{"compound": "a shorted capacitor of polar (Pca21) Hf0.5Zr0.5O2 (001) between Ti-ended TiN(111) electrodes", "system": "8 cation planes thick, ordered alloy, at -2% biaxial strain, rock-salt TiN strained to fit the film, abrupt single-domain model, polarization counted from cubic fluorite", "method": "r²SCAN+rVV10", "remark": "not checked against measurements", "lower principal epitaxial strain of the electrode on the film (tensile positive) [%]": -0.8, "principal strain ε_max of the electrode constrained to the film lattice (negative if compressive) [%]": -0.6}